Relaxed structures from a DFT study of Cl on O's site next to Mg on Zr's site in ZrO2 (P21/c); on the O site with 3 Zr at a mean 2.09 Å

They can include metastable forms, forms that only their symmetry keeps from distorting, and reference structures, such as a clean host or a free molecule. Many lattices were held, and may come from another functional. Learned potentials proposed many of the starting structures, and made any amorphous part.

A supercell with the defect (1 Cl, 1 Mg, 95 O and 47 Zr atoms, net moment 1 μB), relaxed in HSE06:
144
Lattice="-4.2917 -10.4497 -5.2508 4.2917 -10.4497 5.2508 -11.1685 5.2249 5.2802" pbc="T T T"
Zr -3.385 -10.242 -3.758
O -4.956 -9.139 -2.753
O -4.511 -6.604 -2.52
O -4.514 -11.813 -2.433
O -7.773 -9.567 -1.851
O -2.612 -14.777 -1.833
O -2.626 -9.564 -1.836
O -2.718 -4.404 -1.8
Zr -6.062 -10.672 -1.515
Zr -6.105 -5.519 -1.542
Zr -3.81 -13.298 -1.068
Zr -8.979 -8.08 -1.087
Zr -3.824 -8.076 -1.109
O -2.098 -17.38 -0.785
O -7.26 -12.156 -0.783
O -2.114 -12.168 -0.782
O -7.274 -6.972 -0.773
O -2.112 -6.956 -0.799
O -12.416 -6.931 -0.767
O -0.167 -19.595 -0.122
O -5.385 -14.413 -0.109
O -0.215 -14.385 -0.112
O -10.533 -9.18 -0.099
O -5.394 -9.192 -0.121
O -0.25 -9.152 -0.123
O -10.529 -3.957 -0.099
O -5.46 -4.007 -0.105
O -0.246 -3.98 -0.097
O -10.078 -6.504 0.148
O -4.93 -6.506 0.117
O -4.937 -11.726 0.158
O -3.061 -3.465 0.718
O -3.052 -13.973 0.81
O -8.193 -8.753 0.801
O -3.078 -8.724 0.803
O -13.314 -3.521 0.818
O -8.213 -3.506 0.817
Zr -1.316 -18.101 1.074
Zr -6.503 -12.844 1.122
Zr -1.355 -12.833 1.091
Zr -11.652 -7.621 1.126
Zr -6.489 -7.622 1.116
Zr -1.371 -7.595 1.095
Zr -11.635 -2.389 1.131
Zr -6.52 -2.387 1.137
Zr -1.257 -2.439 1.199
Zr -4.257 -15.471 1.542
Zr 0.918 -15.458 1.525
Zr -4.259 -10.236 1.534
Zr 0.801 -10.137 1.505
Zr -4.234 -4.991 1.521
Zr 0.937 -5.017 1.515
Zr -4.229 0.202 1.52
Zr -9.402 -10.218 1.565
Zr -9.402 -5.015 1.551
O -2.561 -16.614 1.84
O -2.555 -11.345 1.833
O -2.534 -6.092 1.826
O -7.695 -0.886 1.848
O -2.51 -0.924 1.781
O -7.696 -11.349 1.873
O -12.82 -6.122 1.873
O -7.695 -6.144 1.863
O -0.727 -14.367 2.502
O -5.81 -14.33 2.519
O -10.959 -9.091 2.54
O -5.815 -9.099 2.524
O -0.753 -9.102 2.491
O -10.957 -3.883 2.537
O -5.8 -3.878 2.506
O -0.646 -3.893 2.529
O -5.811 1.336 2.511
O -0.245 -11.82 2.74
O -5.343 -6.558 2.741
O -5.353 -17.031 2.772
O -5.362 -11.792 2.776
O -10.495 -11.739 2.784
O -10.494 -6.561 2.789
O -0.216 -6.566 2.752
O -10.518 -1.339 2.777
O -5.366 -1.338 2.757
O 1.609 -9.455 3.303
O -8.605 -14.769 3.432
O -3.498 -14.806 3.438
O -3.503 -9.575 3.442
O -8.614 -4.311 3.419
O -3.46 -4.306 3.395
O -8.64 0.926 3.435
O -8.613 -9.511 3.455
Zr -6.921 -15.899 3.749
Zr -1.796 -10.671 3.736
Zr -1.769 -5.454 3.746
Zr -12.084 -5.448 3.745
Zr -6.909 -5.432 3.736
Zr -6.937 -0.195 3.741
Zr -12.065 -10.665 3.765
Zr -6.916 -10.666 3.752
Zr -12.093 -0.224 3.766
Cl 2.434 -12.203 3.936
Zr 0.256 -13.397 4.124
Zr 0.478 -8.061 4.148
Zr -9.795 -13.27 4.175
Zr -4.681 -13.293 4.166
Zr -9.822 -8.039 4.204
Zr -4.669 -8.048 4.156
Zr -9.824 -2.83 4.162
Zr -4.671 -2.829 4.16
Zr -9.878 2.466 4.178
O -2.957 -6.954 4.448
O -2.958 -12.189 4.468
O -8.104 -12.143 4.499
O -8.127 -6.884 4.55
O -8.123 -1.697 4.463
O -1.088 -9.207 5.137
O -6.233 -3.956 5.121
O -6.25 -9.16 5.168
O -5.755 -6.496 5.349
O -0.629 -11.764 5.367
O -10.93 -11.699 5.4
O -5.775 -11.708 5.399
O -10.965 -6.465 5.403
O -0.652 -6.496 5.393
O -10.946 -1.275 5.4
O -5.784 -1.259 5.39
O -10.848 3.825 5.582
O 1.253 -8.761 6.022
O -9.053 -3.529 6.023
O -3.897 -3.513 6.034
O -9.056 -8.704 6.118
O -3.916 -8.727 6.054
O -9.039 1.68 6.059
Zr -7.333 -2.365 6.35
Zr -7.264 -7.652 6.383
Zr -2.199 -7.625 6.37
Zr -5.105 -10.22 6.819
Zr -5.098 -5.023 6.799
O -8.525 -6.013 6.921
O -8.547 -11.338 7.11
O -3.361 -6.109 7.084
O -8.546 -0.915 7.117
O -6.577 -3.767 7.715
O -6.695 -9.124 7.802
O -6.141 -6.568 7.941
Mg -7.723 -4.907 8.802
